Calculated properties

When an H atom (neighbours In at 1.86 Å (which has 5 O), In at 1.90 Å (5 O); nearest O at 2.35 and 2.46 Å) at an O vacancy holding one H (charge 0; as H on metal; the missing O was bonded to 3 In and 1 Ga; nearest metals In at 1.8 Å, In at 1.9 Å, In at 2.5 Å, In at 3.3 Å and In at 3.4 Å) in amorphous indium gallium zinc oxide with an atomic ratio of In:Ga:Zn = 4:1:1 is calculated with LAK on r²SCAN geometries (remark: a learned potential made the glass; it may ionize in a larger cell; this form is never the stable one in HSE06), the net s spin on the atom (in its PAW sphere) is 0.004 electrons.
We ran PBE0-D3(BJ) on gaseous AlH2(SMe) and found that its dipole moment is 1.44 D, its HOMO energy is -7.23 eV, its calculated HOMO-LUMO gap is 5.90 eV, its zero-point energy is 138.0 kJ/mol, its standard entropy at 298 K is 308 J/(mol K) and its harmonic wavenumber of the strongest infrared band is 755 cm-1.
We ran PBE0-D3(BJ) on gaseous Si(SiMe3)4 and found that its Si-Si distance (centre to ligand) is 2.345 Å, its intrinsic atomic orbital charge on the central Si is -0.28 e and its Bader charge on the central Si is -0.15 e.
When the reaction O-H* + Ir(acac)3 → O-Ir(acac)2* + Hacac (Ir(acac)3 = tris(acetylacetonato)iridium) at a full inhibitor layer of (dimethylamino)trimethylsilane (bound by SiMe3(NMe2) + H* → SiC3H9* + C2H7N; 2.8 per nm²) on amorphous SiO2 with 4.1 OH per 100 Å² of surface (1.45 nm² supercell, gas pressure 10 Pa) is calculated with transition-state theory on HSE06-D3(BJ)//r²SCAN+rVV10 (remark: not checked against measurements; from a constrained structure, not a true saddle; one patch of a glass that a learned potential made; the slab has a lower form; with estimated vibrations), the log10 of the reaction probability per collision (250 °C) is -48.1.
We ran LAK on r²SCAN geometries on Ge-substituted InP (F-43m, P-site dopant fraction 6.25%, dopant concentration 1.2×10²¹ cm⁻³) (neutral dopants in a periodic supercell, lattice constants fixed at the undoped r2SCAN+rVV10 values, without SOC) (remark: not checked against measurements) and found that its Fermi level below the valence band edge (undoped host with as many holes in jellium) is 0.256 eV.
When the aqueous conversion of [Fe(C3H11N2)(OH)(H2O)4]³⁺ (octahedral, sextet, ligand bound by 1 amine N, protonated at amine N) to [Fe(C3H11N2)(OH)(H2O)3]³⁺ (trigonal bipyramidal, sextet, ligand bound by 1 amine N, protonated at amine N) (balanced by liquid water; ligand, in any protonation state: 1,3-diaminopropane) is calculated with r²SCAN-D4/SMD//B3LYP-D4 with no outer waters (remark: not checked against measurements), the standard Gibbs energy change at 25 °C is 26.9 kJ/mol.
When the reaction HfCl3(NCO)(g) + e⁻ → HfCl3(g) + NCO⁺(g) + 2e⁻ is calculated with PBE0-D3(BJ)//ωB97X-D3(BJ) (remark: not checked against measurements), the thermochemical threshold energy at 0 K is 17.13 eV.
When polar orthorhombic (Pca21) Hf0.5Zr0.5O2 with Ce on 6.25% of the cation sites ((001) film with ε_xx = ε_yy = -3% in the film plane, one Hf15Zr15Ce2O64 SQS supercell, all polar units switched together via the tetragonal phase) is calculated with DFT-PBEsol (remark: not checked against measurements), the switching barrier is 46.1 meV per formula unit, the energy of the reversed state relative to the start, with the dopants left in place is 2.6 meV per formula unit and the spontaneous polarization (half the charge switched along c) is 60.3 μC/cm².
We ran HSE06 on r²SCAN geometries on a Ga atom (bonded to 4 O; 3.16 Å from the defect) at interstitial H (charge +1; as a hydroxyl; nearest metals Ga at 2.4 Å, Zn at 2.5 Å, Ga at 3.2 Å, In at 3.3 Å and In at 3.6 Å) in amorphous In-Ga-Zn oxide (In:Ga:Zn = 1:1:2) (remark: such values missed their lab check; a learned potential made the glass) and found that its quadrupole coupling C_Q of ⁷¹Ga is 22.4 MHz.
We ran LAK on r²SCAN geometries on an O atom (bonded to 1 In and 2 Ga; 3.58 Å from the defect) at an O vacancy holding two H (charge +2; as one H on metal and a hydroxyl; the missing O was bonded to 1 Ga and 3 Zn; nearest metals Zn at 1.8 Å, Zn at 1.9 Å, Zn at 2.1 Å, Ga at 2.4 Å and In at 3.4 Å) in amorphous indium gallium zinc oxide with an atomic ratio of In:Ga:Zn = 1:2:1 (remark: such values missed their lab check; a learned potential made the glass) and found that its quadrupole coupling C_Q of ¹⁷O is 5.20 MHz.
When the gas-phase fragmentation of GaF2Cl⁺ to F⁺ and neutral GaFCl is calculated with ωB97M-V//ωB97X-D3(BJ) (remark: not checked against measurements), the dissociation energy at 0 K is 10.34 eV.
We ran HSE06 on r²SCAN geometries on an In atom (bonded to 6 O at 2.14 to 2.30 Å) in amorphous In2O3 (defect-free, quenched sample 2) (remark: such values missed their lab check, which had only other elements; a learned potential made the glass) and found that its quadrupole coupling C_Q of ¹¹⁵In is -151 MHz.
We ran r²SCAN+rVV10 on scandium-doped wurtzite AlN (33.3% of cation sites) (0 GPa, one Al32Sc16N48 quasirandom supercell, spatially uniform +P to −P switching through P6_3/mmc) and found that its spontaneous polarization (half the charge switched along c) is 110.5 μC/cm², its mean travel of the anions relative to the cations is 1.051 Å and its effective charge of an anion over its travel is -3.02 e.
We ran DFT (r2SCAN) on interstitial C in RhSi (Pnma) (remark: another form has nearly the same energy) and found that its relaxation volume (192-site supercell) is 9.9 Å³, its distance from the defect atom to the nearest Si atom is 1.85 Å and its Bader charge of the C defect atom is -2.09 e.
We ran r²SCAN+rVV10//PBE0-D3(BJ) on the gas-phase reaction Al(CH3CH(CH3)O)(CH3)2 → Al(CH3)3 + CH3CHO (remark: the same calculation in ωB97M-V missed its lab check on main-group barriers; the saddle lies below the separated products) and found that its activation enthalpy at 298 K (one step) is 140.8 kJ/mol.
When rutile TiO2 with 1 N for O and 1 F for O in 8 formula units (lowest arrangement found, stress-free, space group Cm) is calculated with r²SCAN+rVV10 (remark: not checked against measurements), the mean bond length of Ti is 1.951 Å, the shortest bond of Ti is 1.805 Å, the effective coordination number of Ti is 5.8, the largest displacement of Ti from its ideal site is 0.18 Å, the largest displacement of O from its ideal site is 0.04 Å and the largest displacement of N from its ideal site is 0.01 Å.